{"formula": "reaction Ir(acac)(CO)* → Ir(acac)* + CO* on Al/Ir-terminated IrAl(110)", "case": "acac: acetylacetonate", "xc": "harmonic transition-state theory on RPBE//rev-vdW-DF2", "remark": "the barrier may be far too high, as the path may not begin at the reactant's lowest pose", "log10(k_f/s⁻¹) at 200 °C": 13.0, "log10(k_f/s⁻¹) at 300 °C": 13.1, "log10(k_f/s⁻¹) at 400 °C": 13.1, "lg(k_rev/s⁻¹) at 300 °C, site-normalised, unit coverages": 12.5}
{"formula": "α-quartz SiO2(0001) with 9.7 geminal silanols per nm²", "case": "etch step (*O)SiF3 + HF(g) → *OH + SiF4(g) (HF breaking the last Si-O back bond, with a neighbouring group of the surface as the proton's relay; once the site has reacted with 1 HF), 1.44 nm² cell", "xc": "transition-state theory on HSE06-D3(BJ)//r2SCAN+rVV10", "remark": "r2SCAN+rVV10 missed its lab check on barriers; a higher saddle may lie on the way", "log10 of the gas-surface reaction rate per open site in s⁻¹ at 1 Torr and 25 °C, gas phase as the initial state": -9.0, "log10 of the gas-surface reaction rate per open site in s⁻¹ at 1 Torr and 250 °C, gas phase as the initial state": -4.7, "log10 of the gas-surface reaction rate per open site in s⁻¹ at 1 Torr and 600 °C, gas phase as the initial state": -2.3, "log10 k (k in s⁻¹) at 25 °C, starting from the adsorbed state": -7.5, "log10 k (k in s⁻¹) at 250 °C, starting from the adsorbed state": 0.6, "log10 k (k in s⁻¹) at 600 °C, starting from the adsorbed state": 4.9}
{"formula": "amorphous phase of In-Ga-Zn-O with 2:1:1 cation stoichiometry", "case": "Zn atom (bonded to 3 O; to 4 O without the defect; 2.26 Å from the defect) at an O vacancy (charge 0; the missing O was bonded to 2 In and 2 Zn; nearest metals In at 1.3 Å, In at 1.8 Å, Zn at 2.3 Å, Zn at 2.7 Å and Ga at 3.5 Å)", "xc": "HSE06 on r2SCAN geometries", "remark": "such values missed their lab check; a learned potential made the glass; includes a lasting rearrangement of the glass", "nuclear quadrupole coupling constant C_Q of ⁶⁷Zn [MHz]": 47.9}
{"formula": "rock-salt ScSb", "sg": "Fm-3m", "case": "r2SCAN structure", "xc": "r2SCAN + Boltzmann transport with a constant mean free path", "remark": "this method missed its lab check; without dispersion, so weakly bound layers or chains may lie too far apart; the mean Hall coefficient's sign depends on the scattering that is assumed; the bands' parts of the mean Hall coefficient nearly cancel, so unequal scattering could change even its sign", "ordinary Hall coefficient for ω_cτ ≪ 1 at 295 K (R_H < 0 for electrons) [×10⁻¹⁰ m³/C]": -5.65}